Within vdW-DF-C09, Bi₂MgO₆ [P-31m, No. 162] is found to have a bulk modulus K of 102 GPa. Within PET-OMat-S (machine-learned potential), Pb₂ZnBeSb₃P [P1, No. 1] is found to have a bulk modulus K of 44 GPa. Within DFT-PBEsol, Re5Ga [Cmmm] is found to have a bulk modulus K of 322 GPa. GaCo₂Ge₂ [P-3m1, No. 164] was studied in DFT-HSE06, where its bulk modulus K equals 158 GPa. K6F4BrCl [C2/m] was studied in SevenNet-l3i5 (machine-learned potential), where its bulk modulus K equals 19 GPa. Within MACE-MPA-0 (machine-learned potential), Mo₄Ru₂Nb₃ [P-3m1, No. 164] is found to have a bulk modulus K of 275 GPa. Within DFT-PBEsol, GaIn₃P₂Sb₂ [C2/m, No. 12] is found to have a bulk modulus K of 66 GPa. Within DFT-PBEsol, Zn₄HgSe₃Te₂ [Imm2, No. 44] is found to have a bulk modulus K of 56 GPa. CuPd [P-6m2] was studied in PET-OMAD-S (machine-learned potential), where its bulk modulus K equals 174 GPa. Within DFT-PBEsol, Rb3AlGa2O6 [C2/m] is found to have a bulk modulus K of 119 GPa. Within DFT-HSE06, SnNi₅Sb [P4/mmm, No. 123] is found to have a bulk modulus K of 162 GPa. Within PET-OMAD-S (machine-learned potential), InV₂ [I4/mmm, No. 139] is found to have a bulk modulus K of 137 GPa. Within DFT-PBEsol, Al₅AgPd₄ [P4/mmm, No. 123] is found to have a bulk modulus K of 155 GPa. Ra₄SO₃ [C2/m, No. 12] was studied in PET-MAD-S 1.6+D3(BJ) (machine-learned potential), where its bulk modulus K equals 46 GPa. Within rVV10, PbCaTeBr₂ [P2/m, No. 10] is found to have a bulk modulus K of 23 GPa. Within DFT-HSE06, CdSrSi [I-4m2, No. 119] is found to have a bulk modulus K of 47 GPa.